DFT results

## BiAuSr (space group P-6m2)
DFT (r2SCAN) results
formation energy: -0.80 eV/atom

## Zr2V3Ir (space group R-3m)
DFT-PBEsol results
formation energy: -0.44 eV/atom

## In<sub>2</sub>AuLa<sub>3</sub>Mg<sub>3</sub> (space group P-62m)
hybrid DFT (HSE06) results
remark: doubtful: it includes the strain energy of another functional's geometry
formation energy: -0.59 eV/atom

## WSi (space group P4/nmm)
DFT (r2SCAN) results
formation energy: -0.23 eV/atom

## NiBi<sub>2</sub>SrBaTe<sub>2</sub>O<sub>12</sub> (space group R3)
DFT (r2SCAN) results
formation energy: -1.75 eV/atom

## Ag<sub>3</sub>Sc<sub>3</sub>TeSe<sub>5</sub> (space group P31m)
DFT (r2SCAN) results
formation energy: -1.22 eV/atom

## RhIr<sub>2</sub>La<sub>4</sub> (space group C2/m)
DFT (r2SCAN) results
formation energy: -0.75 eV/atom

## Zn<sub>2</sub>Ba (space group Imma)
DFT (r2SCAN) results
remark: doubtful: it includes the strain energy of another functional's geometry
formation energy: -0.19 eV/atom

## Mg8Ga (space group I4/mmm)
DFT (r2SCAN) results
formation energy: -0.02 eV/atom

## NiZnGeO4 (space group Cmcm)
hybrid DFT (HSE06) results
remark: not the ground state
formation energy: -1.59 eV/atom

## Ca6Pd2Ge (space group P-62m)
DFT (r2SCAN) results
formation energy: -0.53 eV/atom

## Pt<sub>5</sub>Pd<sub>4</sub> (space group I4/mmm)
PET-OMat-S (machine-learned potential) results
formation energy: -0.03 eV/atom